Calculated properties

the Bi2Ba2O5 (100) surface (P2_1/c) was studied in the study of adsorption in HSE06+D4 (starting from r2SCAN's structures), where its HSE06-D4 adsorption energy of NH3 equals -0.60 eV.
The (001) surface of Ba3Ge2S7 (P21/c) was studied in r2SCAN+rVV10, where its surface formation energy equals 0.6 J m-2.
Within HSE06 with spin-orbit coupling where it matters, at 300 K, scheelite-type lutetium vanadate is found to have a HSE06 electron DOS mass of 2.57 m_0.
Ni7O8 (Fm-3m) was studied in DFT (r2SCAN), where its maximum on-site magnetic moment equals 1.57 Bohr magnetons, its volume magnetization μ0M equals 0.00 T and its E(lowest non-FM order) − E(FM) equals -168 meV per magnetic atom.